At the HSE06-D3(BJ)//r²SCAN+rVV10 level, the etch step (*Ge)3GeBr + NH3(g) → (*Ge)3Ge(NH2) + HBr(g) (NH3 replacing Br) on Ge(111) with a full layer of Br, one on each top Ge atom (1.25 nm² slab cell) (remark: not checked against measurements; other bonds change too) shows a ΔE_rxn (separated reactants → separated products) of 0.88 eV, an energy of the adsorbed products relative to the separated reactants, before desorption of 0.50 eV and a desorption energy of the gaseous reaction product of 0.38 eV. According to DFT-PBEsol, a Ruddlesden-Popper Sr5Ti4O13 supercell (2 f.u.) containing 2 La on the Sr sublattice and 2 Al on the Ti sublattice (lowest-energy arrangement among those sampled, no residual stress, space group P-1, a ≤ b on the ideal RP lattice, single domain, 0 K, constant-strain conditions) (remark: the same calculation in r2SCAN+rVV10 missed its lab check; its symmetry isn't settled) has a static relative permittivity εr (lowest principal value) of 30.2, a median eigenvalue of the static permittivity tensor εs of 72.0 and an ε_static (largest eigenvalue) of 75.3. According to hybrid DFT (HSE06), a Ca-for-La substitution next to a N-for-O substitution (CaLa–NO) in rhombohedral lanthanum aluminum oxide (most stable configuration of each charge state) (remark: rough, as the host's stress is far from linear; the supercell may bias an open shell's anisotropy; depends on the cell's size; not checked against measurements) has an algebraically smallest eigenvalue of Pij, the elastic dipole tensor, in the +3 charge state with EF at the valence-band edge (positive if the crystal expands) of 2.2 eV, a middle eigenvalue of the elastic dipole tensor, charge state +3, EF at the valence band maximum (positive for lattice expansion) of 8.1 eV and a highest elastic dipole principal value for the defect with charge +3, Fermi level at the top of the valence band (expansion positive) of 26.7 eV. At the RPBE on rescaled r²SCAN geometries level, cleavage along the (10-10) plane of palladium silicide [P-62m] (isotypic with Fe2P, fracture between layers 1.49 Å apart, one face exposing Pd and Si, the other exposing Pd) (remark: not checked against measurements; may depend on the slab's thickness; the slab may have begun to change phase, so it may depend on the thickness) shows a relaxed work of separation W_sep in the 1×1 surface cell (both surfaces combined) of 2.36 J/m². At the HSE06+D3(BJ) + transition-state theory with a kT/h prefactor level, V_O near the amorphous-Al2O3/SnO(001) interface (2.7 Å into the amorphous Al2O3 from interface 1, total charge +1, reaction: H in the O vacancy → the vacancy + H on a nearby anion) (remark: one path at one site in one model; an end point may not be fully relaxed; not checked against measurements) shows a base-10 logarithm of the zero-point-corrected forward rate in s⁻¹ at 125 °C of -14.4 and a base-10 logarithm of the zero-point-corrected forward rate in s⁻¹ at 400 °C of -3.0. According to B3LYP-D4/C-PCM, the first transition state in the aqueous cleavage of the Ge-Ge bond of Ge(OH)2-Ge on an edge of a ten-atom cage cut from germanium and capped with H, as on a (100) face (a cluster model of germanium) by OH⁻ (3 further explicit waters, etchant at 1 mol/L, associative path; at this point: Ge-O forms) has a Ge–Ge_LG distance (LG: leaving group) of 2.452 angstrom, an imaginary-mode frequency νi (magnitude) of 56 1/cm, a length of the forming Ge–O bond of 2.879 angstrom and an angle of the bond being formed to the leaving-group bond of 87 degrees. According to binary-encounter-Bethe (BEB) theory on G0W0 levels//ωB97X-D3(BJ), gaseous BO (name: boron monoxide) (remark: not checked against measurements) has an electron-impact TICS at 15 eV of 0.155 Å², an electron-impact TICS at 20 eV of 0.874 Å², an electron-impact TICS at 30 eV of 1.92 Å², an electron-impact TICS at 50 eV of 2.87 Å², an electron-impact TICS at 70 eV of 3.16 Å² and an electron-impact TICS at 100 eV of 3.19 Å². At the DFT (r2SCAN) level, an O atom (bonded to 3 In and 1 Zn; 2.59 Å from the defect) at interstitial H (charge +1; as a hydroxyl; nearest metals Zn at 2.4 Å, Zn at 2.4 Å, In at 2.6 Å, Ga at 2.7 Å and In at 2.9 Å) in amorphous In-Ga-Zn oxide (In:Ga:Zn = 5:1:6) (remark: not checked against measurements; a learned potential made the glass; without the cell's charged background, about 0.2 eV higher per unit of positive charge; with the core hole its sign may differ) shows an O 1s binding energy shift in the initial-state approximation, relative to the O mean in the pristine film of 0.25 eV and an O 1s binding energy shift in the initial-state approximation, relative to the same atom without the defect of 0.06 eV. At the LAK on r²SCAN geometries level, a Ga atom (bonded to 4 O at 1.81 to 1.91 Å) in amorphous Ga-Zn mixed oxide with a molar Ga-to-Zn ratio of 1:2 (quenched, defect-free, sample ID 3) (remark: such values missed their lab check; a learned potential made the glass) shows a C_Q(⁷¹Ga) of -21.6 MHz. According to RPBE, F diffusion along the coincidence interface of Rh(111) with β-Si3N4(0001) (matched at 25:3 surface cells, rotated by 30°, Si3N4 strained by 2% and 2%) (remark: the same calculation in r2SCAN missed its lab check; an idealized interface; metastable, as the host can rebuild around the defect) has an energy barrier for interstitial fluorine migration parallel to [-101] of 1.62 eV and an energy barrier for interstitial fluorine migration parallel to [1-21] of 1.62 eV. At the HSE06//r²SCAN+rVV10 level, the (0001) surface of AlN, three quarters of its topmost aluminum atoms capped by NH2 and the remainder by NH3, following adsorption of 2.0 HF per square nanometer (1.00 nm² slab cell) (remark: the polar slab has an unscreened field) shows a valence band edge of the top half of the slab, referenced to the vacuum level of -5.44 eV and a LUMO energy of the top half of the slab with respect to the vacuum level of -0.78 eV. According to DD-PBE0 on HSE06 geometries, Zn on Sn's site next to interstitial H in rutile SnO2 [P42/mnm] (charge 0, spin 1/2, about C1 symmetry, nucleus: Sn with 6 O at 2.05 to 2.08 Å, 4.8 Å from the atom with the most spin) (remark: the isotropic part lacks core polarization) has a ¹¹⁹Sn isotropic hyperfine parameter of 12.2 MHz and an anisotropic ¹¹⁹Sn hyperfine coupling constant b (A∥ = a + 2b) of -0.84 MHz. At the hybrid DFT (HSE06) level, an Os-for-Cd substitution (OsCd) in zincblende cadmium telluride [F-43m] (total magnetization (μB): 2 for q = 0, 3 for q = -1) (remark: the spin is unsure; a lower electronic state was found; such barriers missed their lab check, and real ones can be far lower) shows a classical activation energy for electron capture at charge 0, from the CC diagram of 0.00 eV, a Marcus barrier height for electron trapping at the defect with charge 0 of 0.00 eV and a Marcus barrier height for hole trapping at the defect with charge -1 of 1.49 eV. According to rev-vdW-DF2, Rh(CH2CHCH2)3(a) → Rh(CH2CHCH2)2(a) + CH2CHCH2(a) on iodine-precovered rhodium (111) at 3.8 I nm⁻² (slab cell with a surface area of 1.57 nm²) (remark: this method missed its lab check on clean surfaces' barriers; any barrier to entering the layer is left out; only an estimate, as no saddle converged) has an energy of the activated complex relative to the reactant in the gas phase of -0.90 eV. According to ωB97M-V/SMD//B3LYP-D4, the transition state in the aqueous cleavage of the Si-Si bond of SiH2(SiH3)-SiH3 (a cluster model of silicon) by water (no further explicit waters, etchant at 1 mol/L, direct path with no adduct; at this point: Si-O forms, Si-Si breaks and H transfer) has a Si-Si WBO (bond to leaving group) of 0.33, an intrinsic atomic orbital (IAO) charge on the Si center of 0.67 e, a partial charge on the leaving silicon from intrinsic atomic orbital analysis of -0.13 e and a Si-O Wiberg bond order (forming bond) of 0.49. According to r²SCAN+rVV10, initially bare Au(111), after adsorbing 10.3 F per nm² (0.87 nm² cell) (remark: a rebuilt layer, which a real surface needn't reach) has an initial mean Bader charge of surface Au later bonded to 1 added F of -0.03 e, a mean net atomic charge (Bader) after modification, surface Au with 1 added F neighbours of 0.25 e, an avg. Au-Au back bond length, surface before modification, intact bonds, surface Au with 1 added F of 2.906 angstrom and a mean bond distance from surface Au carrying 1 added F to its back-bonded Au neighbours, intact bonds, after modification of 2.927 angstrom.